Computed values

rev-vdW-DF2//r²SCAN+rVV10 predicts that the reaction Cl(surface) + 1/2 F2(g) → F(surface) + 1/2 Cl2(g) on Si0.5Ge0.5(100)-(2×1) with one Cl per dimer atom, after substituting F for 0.8 Cl per nm² (A = 1.23 nm² per surface cell) (remark: r2SCAN+rVV10 missed its lab check on metals; one random arrangement of the alloy) has a mean reaction energy (from zero up to this coverage) of -1.98 eV. transition-state theory on optB88-vdW//r²SCAN+rVV10 predicts that the reaction [C4H9O3P]H* + Hf(NMe2)4 → [C4H9O3P]Hf(NMe2)3* + HNMe2 (Hf(NMe2)4 = tetrakis(dimethylamido)hafnium) at a full inhibitor layer of butylphosphonic acid (bound by BuPO3H2 + OH* → PC4H10O3* + H2O; 3.4 per nm²), less one molecule per cell, on amorphous SiO2 with 4.1 OH per nm² (1.45 nm² cell, gas at 10 Pa) (remark: not checked against measurements; a chelated product may be lower; an upper limit; one patch of a glass that a learned potential made; the slab has a lower form; with estimated vibrations) has a Arrhenius activation energy of desorption of the gaseous product (250 °C) of 0.94 eV and a log10 of the rate constant of desorption of the gaseous product in s⁻¹ (250 °C) of 7.8. DD-r²SCAN gives the Mg(Hf)–V(O) complex in m-HfO2 (lowest-energy configuration for each charge state) (remark: the supercell may bias an open shell's anisotropy; a doubtful electronic state; not checked against measurements) a slope of the formation energy with tensile biaxial strain in the (001) plane (charge -1, Fermi level at the valence band top) of 2 meV/% and a slope of the formation energy with tensile strain under uniaxial stress along [100] (charge -1, Fermi level at the valence band top) of -56 meV/%. HSE06 hybrid DFT gives calcium-doped wurtzite ZnO (16.7% of cation sites) (relaxed lattice parameters and positions (zero stress), one Zn40Ca8O48 SQS, no configurational averaging) (remark: not checked against measurements) a static permittivity perpendicular to c (at fixed strain) of 8.02 and a static permittivity along c (at fixed strain) of 9.47. r²SCAN+rVV10 predicts that one H2 molecule in amorphous SiOCN network in which 11% of the atoms are hydrogen (simulation cell Si40O40N18C10H14) (at one cell's bottleneck, in a ring of 8 Si, 1 C, 2 N and 5 O atoms, centred 2.15 Å from the nearest atom of the undisturbed glass, closest contact H to H 2.09 Å) (remark: the glass is a bond-switching model; the top is approximate, as no saddle converged) has a length of the hop over the barrier of 4.7 Å, a largest net move of an atom of the glass in the hop over the barrier of 0.0 Å, a barrier of that single hop from its shallower side (at coarser settings) of 0.16 eV and a barrier of that single hop from its deeper side (at coarser settings) of 0.19 eV. transition-state theory on rev-vdW-DF2//r²SCAN+rVV10 predicts that the reaction Ru(tmm)(CO)3 → Ru(tmm)(CO)2* + CO (Ru(tmm)(CO)3 = tricarbonyl(trimethylenemethane)ruthenium) at a full inhibitor layer of (dimethylamino)trimethylsilane (bound by SiMe3(NMe2) + H* → SiC3H9* + C2H7N; 3.0 per nm²), less one molecule per cell, on hydroxylated m-ZrO2(-111) surface (4.5 bridging OH/nm²) (at a gas pressure of 10 Pa, in a 1.33 nm² simulation cell) (remark: not checked against measurements; an unconfirmed saddle; with estimated vibrations) has a log10 of the net rate per site in s⁻¹, ignoring competing reactions (150 °C) of -17.0, a log10 of the net rate per site in s⁻¹, ignoring competing reactions (250 °C) of -13.9 and a log10 of the net rate per site in s⁻¹, ignoring competing reactions (350 °C) of -11.8. PBE0-D3(BJ) gives the gas-phase reaction TiCl3I → TiCl2I + Cl a bond dissociation enthalpy at 298 K of 369.7 kJ/mol and a reaction entropy at 298 K and 1 bar of 145 J/(mol K). r2SCAN meta-GGA predicts that O-site vacancy in 1:5 Ga:Zn amorphous oxide (cation atomic ratio) (mean over samples, Fermi level at the conduction band minimum, against ½O2) (remark: a learned potential made the glass; not checked against measurements) has a formation energy at the most stable site (charge +2) of 2.50 eV and a formation energy at the most stable site (charge 0) of 2.86 eV. harmonic transition-state theory on optB88-vdW//rev-vdW-DF2 predicts that the dissociation of adsorbed CH3N into adsorbed CH2N and adsorbed H on the Si-terminated (021) surface of C49-TiSi2 (indexed with a < c < b) (remark: the same calculation in rev-vdW-DF2 missed its lab check on barriers) has a log10 of the forward rate constant in s⁻¹ (200 °C) of 3.7, a log10 of the forward rate constant in s⁻¹ (300 °C) of 5.2, a log10 of the forward rate constant in s⁻¹ (400 °C) of 6.3 and a log10 of the backward rate constant in s⁻¹ (300 °C, per site at unit coverages) of 7.1. r²SCAN+rVV10//rev-vdW-DF2 predicts that atomic P adsorbate on the Si termination of IrSi(011) (b < a < c) (remark: the same calculation in rev-vdW-DF2 missed its lab check) has a formation energy (against PH3(g) and H2(g)) of -1.00 eV. HSEsol gives Zn(Al) in corundum (Al2O3) (lowest-energy configuration for each charge state) (remark: the supercell may bias an open shell's anisotropy; not checked against measurements) a slope of the formation energy with tensile biaxial strain in the (001) plane (charge 0) of -108 meV/%, a slope of the formation energy with tensile strain under uniaxial stress along [100] (charge 0, minimum over orientations) of -61 meV/% and a slope of the formation energy with tensile strain under uniaxial stress along [100] (charge 0, maximum over orientations) of -23 meV/%. ωB97X-D3(BJ) gives gaseous BH3(CO)⁻ (doublet, anion of: carbonyltrihydridoboron) a largest H-B-H angle of 112 degrees. scalar-relativistic LDA gives an isolated neutral Se–Mo atom pair (unrestricted formalism, lowest electronic state obtained) (remark: unlike r2SCAN's) a net number of unpaired spins (0.3 Å apart) of 2, a net number of unpaired spins (1.4 Å apart) of 2, a net number of unpaired spins (1.5 Å apart) of 2, a net number of unpaired spins (1.6 Å apart) of 2 and a net number of unpaired spins (1.8 Å apart) of 2. RPBE gives Ti_2 on TiN(111):NH, with NH in all sites of the next N layer (most stable structure found, including reactions with the surface) (remark: the same calculation in r2SCAN+rVV10 missed its lab check; it reacts with the surface, and a lower structure may well be missing; an idealized termination) a binding energy per atom against isolated adatoms (positive if bound) of 0.65 eV, an energy per atom relative to the bulk metal of -0.52 eV and a binding energy per atom against free atoms (positive if bound) of 5.33 eV. rev-vdW-DF2 on r²SCAN+rVV10 geometries predicts that one Nb atom on unsupported perfect graphene (remark: not checked against measurements; assumes that the spin changes freely) has a barrier to pass through the sheet from where it lands of 6.21 eV. vdW-DF2 gives CoCp2 adsorbed on bare RuAl(110) (coverage 1.00 per nm², intact) (remark: partly dissociated, with a bond stretched by over 18%; at best metastable, as a reacted form is lower in r2SCAN+rVV10) a shortest bond from adsorbate Co to surface Al of 2.44 Å. PBE0-D3(BJ)//ωB97X-D3(BJ) predicts that the gas-phase dissociative ionization e⁻ + CH2I → CHI⁺ + H + 2 e⁻ (remark: not checked against measurements) has a thermochemical threshold energy at 0 K of 13.02 eV. DFT-LDA predicts that indium-doped wurtzite GaN (50% of cation sites) (relaxed lattice parameters and positions (zero stress), one Ga24In24N48 SQS, no configurational averaging) (remark: not checked against measurements) has a static permittivity perpendicular to c (at fixed strain) of 11.82 and a static permittivity along c (at fixed strain) of 13.03. r²SCAN+rVV10 gives the etch step CH3F(g) → CH3 (on 3 Mo) + F (on 3 Mo) (CH3F breaking its C-F bond) on bare Mo(110) (1.12 nm² cell) (remark: not checked against measurements; its electronic state is in doubt) an activation barrier (from the adsorbed state) of 0.86 eV and an overall barrier (largest rise from any state to a later one) of 0.86 eV. optB88-vdW on rev-vdW-DF2 geometries predicts that an ordered monolayer of the thiol C2H6S (R-SH → RS* + ½ H2, R = ethyl) on bare Ni(111) (5.5 molecules per nm², 2 per cell) (remark: not checked against measurements; uncertain by about 0.2 μB) has a change in the ferromagnetic slab's spin moment on coating of -0.3 μB per molecule. ωB97M-V/SMD//B3LYP-D4 with no outer waters predicts that [Ge(C4H4O6)(OH)3(H2O)]- in aqueous media (distorted octahedral, singlet, ligand bound by 1 alcohol O and 1 carboxyl O, protonated at alcohol O and carboxyl O; ligand, in any protonation state: L-tartrate) has a HOMO energy of -9.873 eV, a LUMO energy (may be a diffuse state) of 0.661 eV, a continuum solvation energy of -288.9 kJ/mol and a dipole moment (about the center of mass) of 5.17 D. r2SCAN meta-GGA gives a Zn atom (bonded to 4 O; 3.45 Å from the defect) at an O vacancy holding two H (charge +2; as one H on metal and a hydroxyl; the missing O was bonded to 2 In and 2 Zn; nearest metals Zn at 1.9 Å, In at 2.0 Å, In at 2.3 Å, Zn at 3.0 Å and Zn at 3.5 Å) in amorphous InZnO_x (In/Zn = 1/2) (remark: such values missed their lab check; a learned potential made the glass) a quadrupole coupling C_Q of ⁶⁷Zn of -26.6 MHz and a field-gradient asymmetry η of 0.63. PBE0-D3(BJ)//ωB97X-D3(BJ) predicts that gaseous SnCl2(NMe3) (name: dichloro(trimethylamine)tin) (remark: not checked against measurements) has a vertical ionization energy of 8.65 eV, an adiabatic ionization energy of 8.24 eV, an adiabatic electron affinity (the anion is in loosely held pieces) of 0.70 eV and an anion vertical detachment energy (the anion is in loosely held pieces) of 1.90 eV. rev-vdW-DF2 gives N-precovered Ru(0001) (5.9 N per nm²) with adsorbed RuCl2(CO) (lateral cell area: 1.02 nm²) (remark: the layer rearranges into a higher form than its reference, and a lower one may exist) a net Bader charge on the adsorbate of -0.28 e, a work function change on adsorption of -0.11 eV and a highest harmonic wavenumber of the adsorbate of 1979 cm-1. HSE06 (relaxed in HSE06) + transition-state theory with r²SCAN prefactors predicts that H_i in a-In-Ga-Zn-O (In:Ga:Zn = 2:1:1) (number of atoms: 171, sample index: 5) (remark: a learned potential made the glass; the activation energy is too high, to judge by measurements) has an activation energy of the defect's diffusivity (charge +1, 100 to 400 °C) of 1.57 eV and a log10 of the diffusivity's Arrhenius prefactor in cm²/s (charge +1, 100 to 400 °C) of -1.2. r²SCAN on r²SCAN+rVV10 geometries gives a surface N atom (bonded to 6 Mo; 2.3 Å below the surface's top heavy atom; one of 8 alike) of clean (001) surface of β-Mo2N a Bader charge of N (ground state) of -1.52 e and a Bader charge of N (with the core hole, counting its charge) of -1.33 e. rev-vdW-DF2//r²SCAN+rVV10 gives the removal of one surface atom as Ni(g) on initially bare NiAl(110), after adsorbing 8.7 H per nm² (0.92 nm² cell) (remark: not checked against measurements; an upper bound) a removal energy (at the easiest site found, with any ligands taken from the surface) of 5.49 eV. r²SCAN+rVV10 predicts that the reaction Si-C + HF → Si-F + H-C of one molecule with one Si-C bond in hydrogenated amorphous silicon carbon nitride (SiCN:H) with 39 at.% H (model composition Si36N22C28H54) (one site picked for a low-lying TS, d(Si–C) = 1.92 Å, attacked Si bound to 2 N + 2 C, leaving C to 1 H + 3 Si, ∠Si–C–X = 93°, 102°, 146°) (remark: barely checked against measurements; the glass is a bond-switching model; probably about 0.2 eV too low, to judge by coupled cluster on molecules) has a transition-state energy (relative to the free gas and the empty glass) of 0.18 eV and an activation barrier (from the molecule's lowest state beside the bond) of 0.56 eV. HSE06+rVV10 on r²SCAN+rVV10 geometries predicts that one molybdenum atom on an unsupported, defect-free monolayer of 1T-HfS2 (remark: the same calculation in r2SCAN+rVV10 missed its lab check; may not be converged) has a binding energy (at its deepest site, against the free atom, positive if bound) of 3.06 eV and an energy relative to the free atom (at the transition state for passing through) of -0.16 eV. transition-state theory on r²SCAN+rVV10 gives the reaction O-H* + Ru(EtCp)2 → O-Ru(EtCp)* + EtCpH (Ru(EtCp)2 = bis(ethylcyclopentadienyl)ruthenium) at a full inhibitor layer of (dimethylamino)trimethylsilane (bound by SiMe3(NMe2) + H* → SiC3H9* + C2H7N; 2.0 per nm²), less one molecule per cell, on beta-Si3N4 (0001) with 6.0 OH and 6.0 NH groups per nm² (at a gas pressure of 10 Pa, in a 1.50 nm² simulation cell) (remark: not checked against measurements; from a constrained structure, not a true saddle; the slab has a lower form; with estimated vibrations) a log10 of the net rate per site in s⁻¹, ignoring competing reactions (150 °C) of -15.8, a log10 of the net rate per site in s⁻¹, ignoring competing reactions (250 °C) of -11.9 and a log10 of the net rate per site in s⁻¹, ignoring competing reactions (350 °C) of -9.1. LC-ωPBE-D3(BJ)/SMD//B3LYP-D4 with no outer waters gives the aqueous conversion of C6H8NO6⁻ (singlet, protonated at amine N and carboxyl O) to C6H8NO6⁻ (singlet, closed by a hydrogen bond from an acidic OH to another of its oxygens, protonated at carboxyl O ×2) (ligand, in any protonation state: nitrilotriacetate) (remark: not checked against measurements) a standard Gibbs energy change at 25 °C of -4.6 kJ/mol. r²SCAN-D4//ωB97X-D3(BJ) gives the gas-phase reaction Si(CH3)3(OCH3) + SiH3NHSiH3 → Si(CH3)3(N(SiH3)2) + CH3OH (second reactant: a molecular model of an imide bridge; surface modeled: silicon nitride) (remark: not checked against measurements) an activation enthalpy at 298 K (from separated reactants, singlet path) of 149.1 kJ/mol.